Simulation summary

PBEsol on r2SCAN+rVV10 geometries run on perovskite SrTiO3:Pb (1 Pb_Sr per 8 f.u.), stress-free, space group R3, pseudocubic axes a ≤ b ≤ c (remark: this method missed its lab check) finished: high-frequency dielectric constant along a = 6.33, bb component of the electronic dielectric tensor = 6.33, high-frequency relative permittivity parallel to the c axis = 6.33
DFT-LDA run on rs-SrO (16-f.u. supercell, 1 Sr replaced with Ba), space group Im-3m, no applied stress, a ≤ b ≤ c in the pseudocubic setting (remark: the same calculation in PBEsol on the r2SCAN+rVV10 structure missed its lab check) finished: high-frequency dielectric constant along a = 3.91, bb component of the electronic dielectric tensor = 3.91, high-frequency relative permittivity parallel to the c axis = 3.91
PBEsol on r2SCAN+rVV10 geometries run on rs-SrO (16-f.u. supercell, 2 Sr replaced with Be), one quasi-random atomic arrangement, vanishing stress tensor, symmetry P-1, pseudo-cubic axes a, b, c from shortest to longest (remark: this method missed its lab check) finished: high-frequency dielectric constant along a = 3.70, bb component of the electronic dielectric tensor = 3.70, high-frequency relative permittivity parallel to the c axis = 3.68
PBEsol on r2SCAN+rVV10 geometries run on (Ba, Zr) co-substituted perovskite CaTiO3 (6 Ba on Ca sites and 6 Zr on Ti sites per 8 formula units), one special quasirandom structure, stress-free, space group P1, pseudo-cubic axes ordered a ≤ b ≤ c (remark: this method missed its lab check) finished: high-frequency dielectric constant along a = 5.12, bb component of the electronic dielectric tensor = 5.12, high-frequency relative permittivity parallel to the c axis = 4.95